With TPSS, we obtain for the (110) surface of RbAu (Pm-3m) (11.9 Å film) (remark: doubtful: it includes the strain energy of another functional's geometry) a specific surface energy of 0.1 J m⁻².

With PBE, we obtain for the (110) surface of zinc-blende HfC (F-43m) (14.3 Å film) a specific surface energy of 2.0 J m⁻². Experimentally, HfC (phase not stated) has a mean surface energy of 2.13 J/m² (1723 K, multiphase equilibrium).